Calculated properties

* La on Si's site with added H near the interface of nitrided SiO2 on the polar faces of 4H-SiC, interface 1, nitrided SiO2 against the Si face ((0001)) of 4H-SiC, 2.9 Å into the 4H-SiC: hybrid DFT (HSE06) (remark: one site in one model; not checked against measurements) Et − Ev (+1/0), 4H-SiC 0.78 eV, Et − Ev (0/-1), 4H-SiC 2.43 eV